{"compound": "Sc5Pd4Si6", "space_group": "Immm", "method": "r2SCAN meta-GGA", "average Sc vibrational frequency ωav [cm^-1]": 206, "average Pd vibrational frequency ωav [cm^-1]": 139, "average Si vibrational frequency ωav [cm^-1]": 309}
{"compound": "ordered ZnSe0.25S0.75", "space_group": "R3m", "method": "r2SCAN meta-GGA", "average Zn vibrational frequency ωav [cm^-1]": 150, "average Se vibrational frequency ωav [cm^-1]": 171, "average S vibrational frequency ωav [cm^-1]": 271}
{"compound": "Zr6CoAs2", "space_group": "P-62m", "method": "r2SCAN meta-GGA", "average Zr vibrational frequency ωav [cm^-1]": 158, "average Co vibrational frequency ωav [cm^-1]": 162, "average As vibrational frequency ωav [cm^-1]": 171}
{"compound": "Ba2MoO3F4", "space_group": "Cc", "method": "r2SCAN meta-GGA", "average Ba vibrational frequency ωav [cm^-1]": 97, "average Mo vibrational frequency ωav [cm^-1]": 289, "average O vibrational frequency ωav [cm^-1]": 453, "average F vibrational frequency ωav [cm^-1]": 235}
{"compound": "Ti2Sn", "space_group": "P63/mmc", "method": "r2SCAN meta-GGA", "average Ti vibrational frequency ωav [cm^-1]": 207, "average Sn vibrational frequency ωav [cm^-1]": 142}
{"compound": "Ag2HgGeTe2Se2", "space_group": "C2", "method": "r²SCAN+rVV10", "arithmetic mean of the phonon frequencies [cm^-1]": 112, "θD (from mean phonon frequency) [K]": 214, "largest gap in the phonon spectrum [cm^-1]": 31, "zero-point energy (ZPE) [meV per atom]": 20.8, "specific heat at constant volume at 298 K [J/(g K)]": 0.214}
{"compound": "Mn2Al3", "space_group": "P4132", "method": "r2SCAN meta-GGA", "average Mn vibrational frequency ωav [cm^-1]": 199, "average Al vibrational frequency ωav [cm^-1]": 262}
{"compound": "Ag2BeSnS4", "space_group": "I-4", "method": "r2SCAN meta-GGA", "average Ag vibrational frequency ωav [cm^-1]": 69, "average Be vibrational frequency ωav [cm^-1]": 458, "average Sn vibrational frequency ωav [cm^-1]": 143, "average S vibrational frequency ωav [cm^-1]": 254}